* cubic RuSr<sub>2</sub>H<sub>6</sub> in Fm-3m: PBEsol enthalpy of formation -0.65 eV atom⁻¹